* InGaZnO₄ in a low-density amorphous state at 5.53 g/cm³, Ga atom (bonded to 4 O; 3.44 Å from the defect) at interstitial H (charge -1; as a hydroxyl; nearest metals In at 2.5 Å, In at 2.7 Å, Ga at 2.9 Å, In at 3.0 Å and Ga at 3.0 Å): r²SCAN (remark: such values missed their lab check; a learned potential made the glass; it may ionize in a larger cell; metals trap two of the electrons, and in HSE06 such forms are almost never as stable as charge +1; the sign means little, as η is near 1) ⁷¹Ga C_Q 22.4 MHz, quadrupole asymmetry parameter η 1